{"formula": "Ta9Nb2", "sg": "C2/m", "case": "(100) surface, 7.7 Å film", "xc": "hybrid DFT (HSE06)", "calculated band gap Eg [eV]": 0.00}
{"formula": "ScTiPd2", "sg": "P4/mmm", "case": "(110) surface, 8.9 Å film", "xc": "DFT (r2SCAN)", "average nearest-neighbor distance [Å]": 2.648, "z_max − z_min of the slab's atomic positions [Å]": 6.915, "separation of the closest pair of atoms [Å]": 2.545}
{"formula": "Ni3Co4Fe3Mn2", "sg": "Cm", "case": "neutral Vac_Co defect (next to 5 Co, 4 Mn and 3 Ni), 36-atom host supercell", "xc": "DFT (r2SCAN)", "average DOS within approximately ±0.4 eV of the Fermi level [states/eV per atom]": 0.776, "near-EF spin polarization [%]": -53.25, "total spin magnetic moment of the cell [Bohr magnetons]": 69.76, "largest local spin magnetic moment μ_spin [Bohr magnetons]": 3.307}
{"formula": "(110)-oriented GaRuMnTa surface", "sg": "F-43m", "case": "8.5 Å thick", "xc": "hybrid DFT (HSE06)", "remark": "doubtful: it includes the strain energy of another functional's geometry", "surface energy γ [J/m^2]": 1.30}
{"formula": "Zr3MgC2", "sg": "P63/mmc", "case": "B_C defect, site fraction 1/12", "xc": "DFT (r2SCAN)", "energy of substitution [eV]": 1.17}
{"formula": "ordered ScHf1.5Zr1.5N4", "sg": "Fmmm", "xc": "PET-OMat-S (machine-learned potential)", "K0 [GPa]": 236}
{"formula": "Al2Zn3Mg2", "case": "(010) film, ca. 10 Å thick, in the ordered crystal's own setting, outermost Mg sites occupied by Hg", "xc": "hybrid DFT (HSE06)", "E_vac − EF [eV]": 4.46}
{"formula": "Na2KSb", "case": "(110) film, thickness of about 8 Å, with substitution of the outermost Na by Li", "xc": "HISS+SOC", "electron affinity χ [eV]": 2.71}
{"formula": "AlNi4Ca2Si3", "sg": "C222", "case": "Pb_Si defect (4-fold site), site fraction 1/9", "xc": "hybrid DFT (HSE06)", "remark": "doubtful: the cells may differ in a second way, such as a distortion that only some of them made, so their differences needn't come from the stated change", "average DOS within approximately ±0.4 eV of the Fermi level [states/eV per atom]": 0.429}
{"formula": "(010)-oriented SnZnAsSb surface", "sg": "Cc", "case": "12.9 Å thick", "xc": "DFT (PBEsol)", "electron affinity χ [eV]": 4.48}
{"formula": "PbSn3Au2Sr3", "sg": "Cm", "xc": "MACE-MPA-0 (machine-learned potential)", "remark": "doubtful: this method may have relaxed the cell to another structure than the given one", "E_f [eV/atom]": -0.61}
{"formula": "Mn5Co", "sg": "Cmmm", "xc": "SOGGA", "remark": "doubtful: the run may have ended in a false, metastable or unconverged electronic or spin state", "total magnetic moment per atom [μB/atom]": 0.00}